Relaxed structures from a DFT study of the etch step (*O)3SiF + HF(g) → (*O)2SiF2 + *OH (HF breaking the Si-O back bond; biaxially strained by -4%) on α-cristobalite SiO2(101) with 4.9 single silanols per nm²

They can include metastable forms, forms that only their symmetry keeps from distorting, and reference structures, such as a clean host or a free molecule. Many lattices were held, and may come from another functional. Learned potentials proposed many of the starting structures, and made any amorphous part.

A slab (2 F, 16 H, 63 O and 32 Si atoms), relaxed in r2SCAN+rVV10 with the first 40 atoms held:
113
Lattice="12.3424 0 0 -1.9703 12.1841 0 0 0 22.5" pbc="T T F"
H 6.797 2.701 6
H 3.218 5.747 6
H -0.36 8.793 6
H 8.404 11.839 6
H 1.661 0.176 6.474
H 10.425 3.222 6.474
H 6.847 6.269 6.474
H 3.269 9.315 6.474
O 5.626 1.058 7.332
O 2.048 4.104 7.332
O 10.812 7.15 7.332
O 7.234 10.196 7.332
Si 6.325 2.44 7.355
Si 2.747 5.486 7.355
Si -0.831 8.532 7.355
Si 7.933 11.579 7.355
Si 2.164 0.283 7.843
O 8.896 0.497 7.774
Si 10.928 3.329 7.843
O 5.318 3.543 7.774
Si 7.35 6.375 7.843
O 1.74 6.589 7.774
Si 3.772 9.421 7.843
O 10.504 9.635 7.774
O 0 2.703 7.898
O 8.764 5.749 7.898
O 5.186 8.795 7.898
O 1.608 11.841 7.898
Si 5.022 0.016 8.345
O 2.288 1.766 8.29
Si 1.444 3.062 8.345
O 11.052 4.812 8.29
Si 10.209 6.108 8.345
O 7.474 7.858 8.29
Si 6.63 9.154 8.345
O 3.896 10.904 8.29
O 7.493 2.474 8.414
O 3.915 5.52 8.414
O 0.337 8.566 8.414
O 9.101 11.613 8.414
Si 8.746 1.62 8.921
Si 5.164 4.663 8.92
Si 1.586 7.709 8.926
Si 10.351 10.756 8.925
O 10.036 2.568 8.959
O 6.455 5.61 8.96
O 2.877 8.659 8.96
O -0.7 11.704 8.96
O 5.046 0.682 9.818
O 1.477 3.74 9.813
O 10.24 6.786 9.813
O 6.606 9.816 9.829
O 8.53 1.021 10.405
O 4.928 4.036 10.394
O 1.356 7.1 10.404
O 10.111 10.161 10.408
Si 4.333 0.403 11.228
O 0.118 1.985 11.2
Si 0.781 3.459 11.231
O 8.821 5.057 11.169
Si 9.523 6.514 11.223
O 1.673 11.127 11.204
O 5.243 8.099 11.266
Si 5.936 9.559 11.273
O 3.238 1.553 11.523
O -0.324 4.591 11.538
O 8.438 7.665 11.525
O 4.854 10.711 11.624
Si 9.096 1.194 11.918
Si 5.504 4.193 11.9
Si 1.902 7.229 11.93
Si 10.669 10.288 11.928
O 10.512 0.453 12.104
O 6.929 3.465 12.084
O 3.322 6.489 12.095
O -0.248 9.548 12.067
O 9.379 2.74 12.304
O 5.76 5.73 12.298
O 2.178 8.772 12.34
O -1.383 11.827 12.346
O 5.414 0.532 12.426
Si 12.012 0.972 12.387
O 1.883 3.581 12.421
Si 8.416 4.035 12.362
O 10.603 6.592 12.43
Si 4.81 7.039 12.417
O 7.053 9.669 12.44
Si 1.243 10.086 12.371
Si 3.106 2.588 12.762
Si -0.488 5.629 12.776
Si 8.289 8.687 12.781
Si 4.733 11.823 12.797
O 8.027 0.531 12.922
O 4.482 3.443 12.932
O 0.834 6.541 12.928
O 9.621 9.589 12.935
O -0.194 1.745 13.817
O 8.532 4.801 13.794
O 1.37 10.856 13.804
O 4.884 7.685 13.891
O 2.717 1.809 14.135
O 11.458 4.816 14.13
O 7.899 7.868 14.128
H 0.696 1.698 14.209
H 5.507 2.52 14.218
H -0.597 3.892 14.189
H 9.416 4.756 14.198
H 8.15 6.932 14.17
F 4.461 11.108 14.176
H 3.115 0.939 14.286
H 5.766 7.848 14.257
H 2.052 10.537 14.406
F 5.93 1.968 14.842

A slab (2 F, 16 H, 63 O and 32 Si atoms), relaxed in r2SCAN+rVV10 with the first 40 atoms held:
113
Lattice="12.3424 0 0 -1.9703 12.1841 0 0 0 22.5" pbc="T T F"
H 6.797 2.701 6
H 3.218 5.747 6
H -0.36 8.793 6
H 8.404 11.839 6
H 1.661 0.176 6.474
H 10.425 3.222 6.474
H 6.847 6.269 6.474
H 3.269 9.315 6.474
O 5.626 1.058 7.332
O 2.048 4.104 7.332
O 10.812 7.15 7.332
O 7.234 10.196 7.332
Si 6.325 2.44 7.355
Si 2.747 5.486 7.355
Si -0.831 8.532 7.355
Si 7.933 11.579 7.355
Si 2.164 0.283 7.843
O 8.896 0.497 7.774
Si 10.928 3.329 7.843
O 5.318 3.543 7.774
Si 7.35 6.375 7.843
O 1.74 6.589 7.774
Si 3.772 9.421 7.843
O 10.504 9.635 7.774
O 0 2.703 7.898
O 8.764 5.749 7.898
O 5.186 8.795 7.898
O 1.608 11.841 7.898
Si 5.022 0.016 8.345
O 2.288 1.766 8.29
Si 1.444 3.062 8.345
O 11.052 4.812 8.29
Si 10.209 6.108 8.345
O 7.474 7.858 8.29
Si 6.63 9.154 8.345
O 3.896 10.904 8.29
O 7.493 2.474 8.414
O 3.915 5.52 8.414
O 0.337 8.566 8.414
O 9.101 11.613 8.414
Si 8.74 1.612 8.934
Si 5.166 4.665 8.921
Si 1.588 7.71 8.929
Si 10.353 10.757 8.923
O 10.033 2.56 8.961
O 6.456 5.613 8.959
O 2.878 8.661 8.961
O -0.695 11.701 8.962
O 5.063 0.743 9.78
O 1.488 3.73 9.815
O 10.269 6.748 9.825
O 6.524 9.872 9.805
O 8.505 1.014 10.428
O 4.95 4.054 10.404
O 1.381 7.114 10.417
O 10.123 10.158 10.405
Si 4.456 0.486 11.237
O 0.117 1.947 11.167
Si 0.782 3.42 11.222
O 8.842 4.984 11.169
Si 9.571 6.431 11.234
O 5.396 8.044 11.274
Si 6.043 9.522 11.302
O 1.995 11.143 11.326
O 3.23 1.509 11.523
O -0.324 4.549 11.529
O 8.488 7.568 11.547
Si 9.099 1.146 11.938
Si 5.481 4.192 11.929
Si 1.947 7.221 11.939
O -0.102 9.634 11.918
Si -1.577 10.273 11.893
O 4.991 10.551 12.011
O 10.523 0.41 12.064
O 6.904 3.415 12.106
O 3.386 6.5 12.07
O 5.592 0.794 12.349
H 6.132 1.595 12.283
O 9.369 2.692 12.328
O 7.326 9.695 12.263
Si 12.015 0.942 12.362
O 1.856 3.529 12.432
Si 8.409 3.986 12.37
O 5.8 5.703 12.367
O 10.643 6.526 12.445
Si 4.871 7.032 12.431
O 2.231 8.747 12.402
Si 1.364 10.107 12.396
O -1.366 11.81 12.355
Si 3.097 2.551 12.765
Si -0.437 5.576 12.782
Si 8.437 8.648 12.755
O 4.426 3.46 12.91
O 0.889 6.487 12.918
O 9.824 9.46 12.922
O 8.09 0.526 13.04
Si 5.306 11.361 13.382
O -0.214 1.728 13.788
O 8.528 4.753 13.801
O 4.918 7.729 13.885
O 1.308 10.834 13.855
O 2.707 1.746 14.126
O 11.52 4.762 14.138
O 7.948 7.918 14.121
H 2.968 0.813 14.176
H 0.675 1.69 14.185
H -0.561 3.828 14.176
H 9.421 4.725 14.187
H 8.15 6.974 14.197
H 5.79 7.926 14.259
H 2.142 10.833 14.343
F 4.013 11.497 14.294
F 6.201 10.551 14.407

A slab (2 F, 16 H, 63 O and 32 Si atoms), relaxed in r2SCAN+rVV10 with the first 40 atoms held:
113
Lattice="12.3424 0 0 -1.9703 12.1841 0 0 0 22.5" pbc="T T F"
H 6.797 2.701 6
H 3.218 5.747 6
H -0.36 8.793 6
H 8.404 11.839 6
H 1.661 0.176 6.474
H 10.425 3.222 6.474
H 6.847 6.269 6.474
H 3.269 9.315 6.474
O 5.626 1.058 7.332
O 2.048 4.104 7.332
O 10.812 7.15 7.332
O 7.234 10.196 7.332
Si 6.325 2.44 7.355
Si 2.747 5.486 7.355
Si -0.831 8.532 7.355
Si 7.933 11.579 7.355
Si 2.164 0.283 7.843
O 8.896 0.497 7.774
Si 10.928 3.329 7.843
O 5.318 3.543 7.774
Si 7.35 6.375 7.843
O 1.74 6.589 7.774
Si 3.772 9.421 7.843
O 10.504 9.635 7.774
O 0 2.703 7.898
O 8.764 5.749 7.898
O 5.186 8.795 7.898
O 1.608 11.841 7.898
Si 5.022 0.016 8.345
O 2.288 1.766 8.29
Si 1.444 3.062 8.345
O 11.052 4.812 8.29
Si 10.209 6.108 8.345
O 7.474 7.858 8.29
Si 6.63 9.154 8.345
O 3.896 10.904 8.29
O 7.493 2.474 8.414
O 3.915 5.52 8.414
O 0.337 8.566 8.414
O 9.101 11.613 8.414
Si 8.747 1.621 8.919
Si 5.165 4.664 8.924
Si 1.586 7.708 8.921
Si 10.351 10.755 8.926
O 10.035 2.569 8.959
O 6.454 5.615 8.959
O 2.877 8.658 8.962
O -0.7 11.702 8.959
O 5.044 0.67 9.826
O 1.472 3.732 9.818
O 10.236 6.788 9.812
O 6.609 9.821 9.825
O 8.531 1.018 10.401
O 4.941 4.057 10.405
O 1.348 7.075 10.387
O 10.108 10.159 10.408
Si 4.327 0.418 11.242
O 0.097 1.978 11.196
Si 0.764 3.452 11.232
O 8.797 5.068 11.166
Si 9.51 6.519 11.218
O 1.646 11.154 11.236
O 5.232 8.112 11.262
Si 5.93 9.572 11.263
O 3.247 1.583 11.523
O -0.342 4.589 11.526
O 8.427 7.674 11.516
O 4.846 10.722 11.604
Si 9.092 1.206 11.912
Si 5.483 4.204 11.928
Si 1.881 7.226 11.911
Si 10.667 10.28 11.93
O 10.5 0.455 12.117
O 6.912 3.481 12.112
O 3.307 6.491 12.099
O -0.253 9.538 12.069
O 9.37 2.753 12.292
O 5.754 5.752 12.326
O 2.177 8.771 12.282
O -1.393 11.82 12.347
O 5.41 0.539 12.447
Si 12.005 0.966 12.39
O 1.84 3.566 12.441
Si 8.402 4.046 12.363
O 10.587 6.591 12.427
Si 4.79 7.043 12.392
O 7.039 9.679 12.437
Si 1.239 10.083 12.383
Si 3.098 2.606 12.775
Si -0.501 5.627 12.765
Si 8.274 8.692 12.772
Si 4.733 11.825 12.783
O 8.014 0.553 12.916
O 4.422 3.515 12.929
O 0.82 6.541 12.915
O 9.611 9.582 12.935
O -0.195 1.736 13.82
O 8.541 4.808 13.797
O 1.416 10.796 13.829
O 4.86 7.735 13.876
O 2.71 1.79 14.13
O 11.445 4.816 14.121
O 7.84 7.867 14.107
H 3.087 0.905 14.248
H 0.701 1.702 14.198
H -0.599 3.895 14.188
H 9.439 4.778 14.174
H 8.126 6.942 14.169
H 5.758 7.873 14.228
F 4.518 11.109 14.169
H 1.931 10.265 14.467
H 3.643 8.514 14.698
F 2.912 8.891 15.179

A slab (2 F, 16 H, 63 O and 32 Si atoms), relaxed in r2SCAN+rVV10 with the first 40 atoms held:
113
Lattice="12.3424 0 0 -1.9703 12.1841 0 0 0 22.5" pbc="T T F"
H 6.797 2.701 6
H 3.218 5.747 6
H -0.36 8.793 6
H 8.404 11.839 6
H 1.661 0.176 6.474
H 10.425 3.222 6.474
H 6.847 6.269 6.474
H 3.269 9.315 6.474
O 5.626 1.058 7.332
O 2.048 4.104 7.332
O 10.812 7.15 7.332
O 7.234 10.196 7.332
Si 6.325 2.44 7.355
Si 2.747 5.486 7.355
Si -0.831 8.532 7.355
Si 7.933 11.579 7.355
Si 2.164 0.283 7.843
O 8.896 0.497 7.774
Si 10.928 3.329 7.843
O 5.318 3.543 7.774
Si 7.35 6.375 7.843
O 1.74 6.589 7.774
Si 3.772 9.421 7.843
O 10.504 9.635 7.774
O 0 2.703 7.898
O 8.764 5.749 7.898
O 5.186 8.795 7.898
O 1.608 11.841 7.898
Si 5.022 0.016 8.345
O 2.288 1.766 8.29
Si 1.444 3.062 8.345
O 11.052 4.812 8.29
Si 10.209 6.108 8.345
O 7.474 7.858 8.29
Si 6.63 9.154 8.345
O 3.896 10.904 8.29
O 7.493 2.474 8.414
O 3.915 5.52 8.414
O 0.337 8.566 8.414
O 9.101 11.613 8.414
Si 8.745 1.619 8.923
Si 5.159 4.663 8.912
Si 1.588 7.71 8.925
Si 10.351 10.756 8.924
O 10.035 2.567 8.96
O 6.456 5.603 8.964
O 2.878 8.661 8.959
O -0.699 11.703 8.959
O 5.068 0.681 9.818
O 1.468 3.74 9.815
O 10.252 6.761 9.826
O 6.623 9.816 9.828
O 8.529 1.02 10.408
O 4.865 4.02 10.368
O 1.37 7.106 10.405
O 10.114 10.161 10.406
Si 4.361 0.396 11.228
O 0.133 1.988 11.217
Si 0.793 3.465 11.248
O 8.86 5.046 11.232
O 5.292 8.062 11.246
O 1.692 11.126 11.189
Si 9.571 6.497 11.259
Si 5.965 9.529 11.27
O 3.269 1.544 11.526
O 8.483 7.654 11.545
O -0.305 4.591 11.586
O 4.861 10.662 11.623
Si 5.495 4.154 11.845
Si 9.097 1.181 11.921
O 6.91 3.391 11.931
Si 1.928 7.241 11.925
Si -1.658 10.289 11.921
O -0.231 9.548 12.046
O 10.519 0.449 12.086
O 3.347 6.493 12.08
O 5.776 5.681 12.26
O 2.211 8.788 12.329
O -1.367 11.828 12.338
O 5.439 0.507 12.436
Si 12.016 0.966 12.39
O 9.344 2.72 12.352
O 1.916 3.57 12.421
Si 8.357 4.002 12.352
Si 4.847 7.004 12.395
O 7.074 9.648 12.443
Si 1.258 10.085 12.352
O 10.638 6.572 12.472
Si 3.124 2.568 12.769
Si -0.435 5.628 12.839
Si 8.323 8.681 12.792
Si 4.75 11.776 12.785
O 8.04 0.486 12.925
O 4.497 3.442 12.936
O 0.866 6.581 12.932
O 9.645 9.597 12.941
O -0.233 1.713 13.831
O 8.317 4.771 13.782
O 1.371 10.868 13.785
O 4.951 7.64 13.872
O 2.761 1.771 14.137
O 7.934 7.875 14.147
H 3.032 0.84 14.188
H 0.65 1.735 14.235
H 11.564 3.902 14.22
O -0.637 4.857 14.236
H 8.273 6.97 14.23
H 5.84 7.789 14.227
F 4.467 11.085 14.176
H 5.477 3.338 14.365
H 7.72 4.369 14.435
H 2.038 10.537 14.396
F 6.184 3.391 14.99

A slab (2 F, 16 H, 63 O and 32 Si atoms), relaxed in r2SCAN+rVV10 with the first 40 atoms held:
113
Lattice="12.3424 0 0 -1.9703 12.1841 0 0 0 22.5" pbc="T T F"
H 6.797 2.701 6
H 3.218 5.747 6
H -0.36 8.793 6
H 8.404 11.839 6
H 1.661 0.176 6.474
H 10.425 3.222 6.474
H 6.847 6.269 6.474
H 3.269 9.315 6.474
O 5.626 1.058 7.332
O 2.048 4.104 7.332
O 10.812 7.15 7.332
O 7.234 10.196 7.332
Si 6.325 2.44 7.355
Si 2.747 5.486 7.355
Si -0.831 8.532 7.355
Si 7.933 11.579 7.355
Si 2.164 0.283 7.843
O 8.896 0.497 7.774
Si 10.928 3.329 7.843
O 5.318 3.543 7.774
Si 7.35 6.375 7.843
O 1.74 6.589 7.774
Si 3.772 9.421 7.843
O 10.504 9.635 7.774
O 0 2.703 7.898
O 8.764 5.749 7.898
O 5.186 8.795 7.898
O 1.608 11.841 7.898
Si 5.022 0.016 8.345
O 2.288 1.766 8.29
Si 1.444 3.062 8.345
O 11.052 4.812 8.29
Si 10.209 6.108 8.345
O 7.474 7.858 8.29
Si 6.63 9.154 8.345
O 3.896 10.904 8.29
O 7.493 2.474 8.414
O 3.915 5.52 8.414
O 0.337 8.566 8.414
O 9.101 11.613 8.414
Si 8.746 1.62 8.921
Si 5.164 4.663 8.92
Si 1.587 7.709 8.925
Si 10.351 10.756 8.925
O 10.036 2.568 8.959
O 6.455 5.611 8.961
O 2.877 8.659 8.96
O -0.7 11.704 8.96
O 5.047 0.683 9.816
O 1.477 3.74 9.813
O 10.238 6.786 9.813
O 6.605 9.817 9.828
O 8.528 1.022 10.405
O 4.927 4.035 10.394
O 1.354 7.102 10.405
O 10.116 10.162 10.409
Si 4.329 0.402 11.222
O 0.112 1.99 11.201
Si 0.779 3.462 11.231
O 8.816 5.06 11.173
Si 9.52 6.516 11.224
O 1.672 11.125 11.199
O 5.241 8.1 11.265
Si 5.932 9.561 11.272
O 3.233 1.552 11.514
O -0.324 4.596 11.537
O 8.436 7.669 11.525
O 4.849 10.712 11.62
Si 9.091 1.195 11.918
Si 5.499 4.193 11.901
Si 1.9 7.232 11.93
Si 10.666 10.292 11.931
O 10.508 0.455 12.105
O 6.924 3.468 12.091
O 3.319 6.491 12.096
O -0.25 9.556 12.083
O 9.374 2.74 12.306
O 5.754 5.729 12.301
O 2.178 8.775 12.339
O -1.386 11.832 12.347
O 5.408 0.534 12.422
Si 12.007 0.976 12.388
O 1.88 3.579 12.423
Si 8.413 4.038 12.366
O 10.601 6.596 12.43
Si 4.806 7.041 12.417
O 7.048 9.671 12.44
Si 1.244 10.089 12.373
Si 3.102 2.582 12.758
Si -0.489 5.633 12.776
Si 8.285 8.69 12.781
Si 4.727 11.825 12.792
O 8.024 0.527 12.923
O 4.476 3.441 12.931
O 0.832 6.545 12.929
O 9.615 9.594 12.936
O -0.2 1.749 13.818
O 8.532 4.804 13.797
O 1.377 10.861 13.805
O 4.882 7.691 13.889
O 2.716 1.792 14.125
O 11.455 4.819 14.129
O 7.893 7.87 14.127
H 3.082 0.904 14.249
H 0.689 1.702 14.211
H 5.523 2.542 14.234
H -0.601 3.894 14.189
H 9.418 4.763 14.197
H 8.148 6.936 14.171
F 4.443 11.104 14.167
H 5.765 7.854 14.253
H 2.124 10.605 14.36
F 5.966 1.98 14.833

A slab (2 F, 16 H, 63 O and 32 Si atoms), relaxed in r2SCAN+rVV10 with the first 40 atoms held:
113
Lattice="12.3424 0 0 -1.9703 12.1841 0 0 0 22.5" pbc="T T F"
H 6.797 2.701 6
H 3.218 5.747 6
H -0.36 8.793 6
H 8.404 11.839 6
H 1.661 0.176 6.474
H 10.425 3.222 6.474
H 6.847 6.269 6.474
H 3.269 9.315 6.474
O 5.626 1.058 7.332
O 2.048 4.104 7.332
O 10.812 7.15 7.332
O 7.234 10.196 7.332
Si 6.325 2.44 7.355
Si 2.747 5.486 7.355
Si -0.831 8.532 7.355
Si 7.933 11.579 7.355
Si 2.164 0.283 7.843
O 8.896 0.497 7.774
Si 10.928 3.329 7.843
O 5.318 3.543 7.774
Si 7.35 6.375 7.843
O 1.74 6.589 7.774
Si 3.772 9.421 7.843
O 10.504 9.635 7.774
O 0 2.703 7.898
O 8.764 5.749 7.898
O 5.186 8.795 7.898
O 1.608 11.841 7.898
Si 5.022 0.016 8.345
O 2.288 1.766 8.29
Si 1.444 3.062 8.345
O 11.052 4.812 8.29
Si 10.209 6.108 8.345
O 7.474 7.858 8.29
Si 6.63 9.154 8.345
O 3.896 10.904 8.29
O 7.493 2.474 8.414
O 3.915 5.52 8.414
O 0.337 8.566 8.414
O 9.101 11.613 8.414
Si 8.742 1.615 8.921
Si 5.166 4.661 8.926
Si 1.585 7.709 8.926
Si 10.352 10.758 8.92
O 10.032 2.566 8.958
O 6.454 5.612 8.959
O 2.876 8.668 8.973
O -0.695 11.701 8.959
O 5.063 0.664 9.832
O 1.471 3.742 9.811
O 10.174 6.77 9.828
O 6.656 9.809 9.82
O 8.501 0.976 10.381
O 4.935 4.036 10.398
O 1.345 7.126 10.412
O 10.13 10.155 10.397
H 3.827 10.174 11.116
O 0.037 2.005 11.151
Si 0.737 3.462 11.212
O 5.324 7.979 11.183
Si 5.921 9.493 11.216
Si 4.368 0.414 11.254
O 8.77 5.087 11.269
Si 9.48 6.542 11.27
O 1.815 11.083 11.264
O 3.191 1.49 11.506
O -0.344 4.616 11.51
O 4.669 10.502 11.457
O 8.419 7.712 11.601
Si 9.07 1.153 11.886
Si 5.472 4.127 11.93
Si 1.898 7.213 11.936
Si 10.669 10.332 11.916
O 10.487 0.409 12.071
O 6.899 3.393 12.09
O 3.328 6.484 12.052
O -0.241 9.598 12.083
O 9.358 2.704 12.232
Si 11.968 0.985 12.345
O -1.37 11.879 12.296
O 1.82 3.528 12.417
Si 8.381 3.987 12.398
O 5.736 5.654 12.381
O 10.613 6.625 12.428
Si 4.837 6.984 12.365
O 2.179 8.755 12.39
O 6.969 9.697 12.423
Si 1.253 10.083 12.418
O 5.392 0.643 12.478
Si 3.053 2.538 12.748
Si -0.505 5.633 12.768
Si 8.26 8.784 12.825
O 8.033 0.472 12.916
O 4.394 3.417 12.899
O 0.841 6.519 12.931
O 9.593 9.693 12.92
Si 6.567 0.353 13.514
O -0.26 1.756 13.777
O 5.032 7.677 13.824
O 8.441 4.599 13.886
H 4.779 8.599 13.943
O 1.338 10.852 13.857
O 2.644 1.735 14.106
H 11.683 3.868 14.142
O 11.448 4.808 14.112
H 2.917 0.808 14.174
H 0.63 1.725 14.17
H 9.315 4.803 14.25
F 4.366 11.111 14.185
O 8.061 8.096 14.265
H 7.216 7.657 14.424
H 2.124 10.673 14.386
F 6.403 1.365 14.706

A slab (2 F, 16 H, 63 O and 32 Si atoms), relaxed in r2SCAN+rVV10 with the first 40 atoms held:
113
Lattice="12.3424 0 0 -1.9703 12.1841 0 0 0 22.5" pbc="T T F"
H 6.797 2.701 6
H 3.218 5.747 6
H -0.36 8.793 6
H 8.404 11.839 6
H 1.661 0.176 6.474
H 10.425 3.222 6.474
H 6.847 6.268 6.474
H 3.269 9.315 6.474
O 5.626 1.058 7.332
O 2.048 4.104 7.332
O 10.812 7.15 7.332
O 7.234 10.196 7.332
Si 6.326 2.44 7.355
Si 2.747 5.486 7.355
Si -0.831 8.532 7.355
Si 7.933 11.578 7.355
Si 2.164 0.283 7.843
O 8.896 0.497 7.774
Si 10.928 3.329 7.843
O 5.318 3.543 7.774
Si 7.35 6.375 7.843
O 1.74 6.589 7.774
Si 3.772 9.421 7.843
O 10.504 9.635 7.774
O 0 2.703 7.898
O 8.764 5.749 7.898
O 5.186 8.795 7.898
O 1.608 11.841 7.898
Si 5.022 0.016 8.345
O 2.288 1.766 8.29
Si 1.444 3.062 8.345
O 11.052 4.812 8.29
Si 10.209 6.108 8.345
O 7.474 7.858 8.29
Si 6.63 9.154 8.345
O 3.896 10.904 8.29
O 7.493 2.474 8.414
O 3.915 5.52 8.414
O 0.337 8.566 8.414
O 9.101 11.612 8.414
Si 8.743 1.617 8.921
Si 5.166 4.662 8.924
Si 1.586 7.709 8.925
Si 10.352 10.757 8.923
O 10.033 2.567 8.959
O 6.455 5.612 8.958
O 2.876 8.665 8.97
O -0.696 11.702 8.96
O 5.049 0.67 9.829
O 1.463 3.739 9.813
O 10.213 6.78 9.819
O 6.637 9.804 9.824
O 8.507 1.004 10.395
O 4.938 4.034 10.396
O 1.348 7.108 10.404
O 10.123 10.163 10.406
O 0.031 2.009 11.174
Si 0.729 3.469 11.215
O 8.751 5.09 11.193
Si 9.478 6.538 11.228
O 5.3 7.997 11.22
Si 5.882 9.513 11.222
Si 4.347 0.439 11.251
H 3.784 10.109 11.313
O 1.756 11.126 11.285
O 4.642 10.539 11.427
O 3.181 1.536 11.491
O -0.356 4.626 11.503
O 8.415 7.713 11.523
Si 9.055 1.189 11.905
Si 5.463 4.157 11.929
Si 1.888 7.228 11.931
Si 10.642 10.327 11.934
O 10.466 0.443 12.115
O 6.894 3.428 12.117
O 3.308 6.492 12.091
O -0.268 9.602 12.12
O 9.348 2.743 12.263
O 2.163 8.781 12.335
O -1.41 11.871 12.332
Si 11.957 0.998 12.375
O 1.805 3.553 12.426
Si 8.376 4.033 12.366
O 5.741 5.684 12.356
O 10.566 6.608 12.432
Si 4.812 7.006 12.411
O 6.966 9.72 12.407
Si 1.23 10.099 12.429
O 5.367 0.684 12.474
Si 3.048 2.569 12.744
Si -0.52 5.644 12.758
Si 8.222 8.758 12.755
O 8.005 0.523 12.926
O 4.383 3.455 12.901
O 0.805 6.555 12.921
O 9.559 9.654 12.922
Si 6.537 0.435 13.529
O -0.247 1.774 13.803
O 8.515 4.765 13.813
O 4.859 7.722 13.853
O 1.353 10.831 13.882
O 2.642 1.759 14.1
O 11.435 4.813 14.104
O 7.824 7.954 14.113
H 2.954 0.847 14.193
H 0.652 1.741 14.176
H -0.619 3.887 14.151
H 9.416 4.748 14.181
H 8.117 7.035 14.192
H 5.738 7.916 14.213
F 4.335 11.231 14.251
H 2.148 10.621 14.388
F 6.382 1.512 14.667
